First-principles data

* elementary step MoO$_{2}$Br$_{2}$* → MoO$_{2}$Br* + Br* on NH-covered Mo(110) with 10.7 preadsorbed NH per nm², cell cross-section 1.12 nm^2: harmonic transition-state theory on r2SCAN+rVV10//rev-vdW-DF2 (remark: the same calculation in rev-vdW-DF2 missed its lab check on clean surfaces' barriers; the layer rearranges into a higher form than its reference, and a lower one may exist; the barrier may be far too high, as the path may not begin at the reactant's lowest pose; the saddle has no imaginary mode on a rigid slab; may be too fast, as any rise to the separated fragments isn't counted) log10 of the forward rate constant in s⁻¹ at 200 °C 2.8, log10 of the forward rate constant in s⁻¹ at 300 °C 4.4, log10 of the forward rate constant in s⁻¹ at 400 °C 5.5
* interstitial N$_{2}$ molecule in amorphous In-Ga-Zn oxide (In:Ga:Zn = 1:3:2), charge 0, as an N2 molecule, with N bonded to Zn at 2.29 Å, and N bonded to no metal: r2SCAN (remark: a learned potential made the glass) bond distance R_N–N 1.098 Å, highest harmonic wavenumber of the defect with the host atoms frozen 2337 cm⁻¹, Bader charge averaged over those N atoms -0.07 e
* MgO(100) (clean surface), surface Mg atom (bonded to 5 O, and to Cl of the adsorbate; 0.1 Å above the adsorbate-free surface's top heavy atom) beside intact adsorbed AlMe2Cl, adsorbate coverage of 0.71 per nm²: PBEsol ΔSCF on r2SCAN+rVV10 geometries (remark: its lab check passed, but had no case like this) ΔBE(Mg 2p3/2) vs. the substrate peak 0.61 eV
* an isolated pair of neutral Sc and Hg atoms, lowest electronic state found, head-on collision, by centre-of-mass energy: scalar-relativistic LDA (remark: not checked against measurements) minimum interatomic separation R$_{min}$ in a collision at 1000 eV 0.641 Å, minimum interatomic separation R$_{min}$ in a collision at 3000 eV 0.4541 Å